formula & space group & theory & volume-specific absorption cross-section σ_abs/V of a small sphere in H₂O (400–700 nm) [μm²/μm³] & volume-specific absorption cross-section σ_abs/V of a small sphere in H₂O (700–1350 nm) [μm²/μm³] \\
\hline
Pd3InBi2 & Cmcm & r2SCAN & 19 & 3.5 \\